compound, space group, case, theory, remark, result, experimental value
cubic Kr, No. 225, at 8 GPa, HISS, -, theoretical energy band gap 9.90 eV, "Kr (solid, Fm-3m) at ambient pressure: band gap = 11.7 eV (20 K, optical absorption)"
monoclinic HfTaW2O8, No. 12, -, r2SCAN, -, ΔHf -2.54 eV atom⁻¹, -
trigonal LaYSn2Sb2O12, No. 157, -, HSE06, -, theoretical energy band gap 3.58 eV, -
zinc-blende NbN, F-43m, at 1.5 GPa, PBEsol, -, DOS within ~0.2 eV of EF 0.671 states/eV per atom; mean magnitude of the group velocity on the Fermi surface 3.908 10⁵ m/s; H − H(P63/mmc) 335.3 meV/atom, -
PbMn2F6, P-31m, -, SevenNet-l3i5 (machine-learned potential), -, wavenumber of the lowest-lying optical phonon at the Brillouin zone centre (negative if imaginary) 75.16 1/cm, -
tetragonal Ta8Co, No. 139, -, HSE06, -, DOS within ~0.2 eV of EF 0.694 states/eV per atom, -
ZrS3, Cmcm, at 1.5 GPa, GFN1-xTB (tight binding), doubtful: it relaxed to a cell whose proportions differ from the given one's by over 8%, effective mass of electrons 0.44 m₀, -
orthorhombic SrAg2GeS2Se2, No. 18, -, HSE06, -, ΔHf -0.81 eV atom⁻¹, -